First-principles data

Compound  Symmetry  Case  Theory  Computed bandgap [eV]
Ni$_3$Sn$_2$Sb  Cmcm, orthorhombic  (110) surface plane, d$_{slab}$ = 11.8 Å  HSEsol  0.00
La$_4$Ga$_2$Al  R-3m, rhombohedral  -  HSE06 hybrid DFT  0.00